First-principles data

In the lab, Bi2GeTe4 (R-3m) shows a band gap of 0.23 eV and a density of 7.54 g/cm³ (hexagonal, experimental density). At the HSE06+D3 level, Bi2GeTe4 (R-3m) shows a computed minimum vertical gap between the valence and conduction bands of 0.77 eV, a mass per unit volume of 7.82 g/cm³ and a ΔE vs. competing phases of 6 meV atom⁻¹.

According to hybrid DFT (HSE06), orthorhombic perovskite bismuth indate (Pna2₁) has a computed minimum vertical gap between the valence and conduction bands of 4.37 eV, a mass per unit volume of 8.71 g/cm³ and a ΔE vs. competing phases of 44 meV atom⁻¹.

At the hybrid DFT (HSE06) level, CeHfO₆Sb (P-31c) shows a computed minimum vertical gap between the valence and conduction bands of 3.41 eV, a bandgap calculated with spin–orbit coupling (SOC) of 3.37 eV, a mass per unit volume of 6.98 g/cm³ and a ΔE vs. competing phases of 24 meV atom⁻¹.

According to DFT (r2SCAN), ScAlO3 (P63/mmc) has a splitting between the lowest and next conduction bands at the conduction band minimum of 0.35 eV, a minimum VB1–VB2 splitting over states near the VBM of 0.42 eV, a hole effective mass in the lightest direction of 1.02 mₑ, a highest hole effective mass in any crystal direction of 1.33 mₑ, an energy separation between the VBM and the opposite-spin valence band edge of 0.00 eV and a splitting between the top two valence bands at the VBM of 0.72 eV.

According to r²SCAN+rVV10, HgSe₄W₂ (P-3m1) has a magnetic moment per atom of 0.00 μB/atom.

According to r²SCAN+U, La5Co3NbO13 (P21) (remark: the magnetic order is undecided) has a site magnetic moment (max.) of 2.56 Bohr magnetons, a saturation magnetization of 0.00 T and an energetic preference for ferromagnetism over the lowest-lying alternative ordering of -51 meV per magnetic atom.

At the r²SCAN+rVV10 level, Br₂Ca₃O₄Si (P-1) shows a mass per unit volume of 3.48 g/cm³ and a cohesive energy of 5.63 eV per atom.

According to DFT (r2SCAN), Cu₃Hg (P6₃/mmc) has a formation enthalpy of 0.11 eV per atom.

As measured, LaN (Fm-3m) has a density of 6.813 g/cm³ (X-ray) and a cohesive energy of 1205 kJ/mol (heats of formation). At the DFT (r2SCAN) level, lanthanum nitride (LaN) (I4mm) shows a mass per unit volume of 6.75 g/cm³ and a cohesive energy of 5.89 eV per atom.

According to r²SCAN+U, the Cs₂NiO₄(201) surface (Pnma) (no spin) has a surface energy per unit area of 0.58 J/m².

At the hybrid DFT (HSE06) level, Al₂AsCuSe₂ (I-4m2) shows a Δn at 248 nm (HSE06 bands) of 0.022 and a n(248 nm, HSE06) of 3.48.

According to Boltzmann equation in the hybrid HSE06, Ge₂NiO₅ (R3) (temperature: 300) has an average frequency-normalised phonon broadening at 300 K at the HSE06 level of 2.1 % and a relative coherence contribution to the lattice thermal conductivity at 300 K (HSE06) of 4.00 %.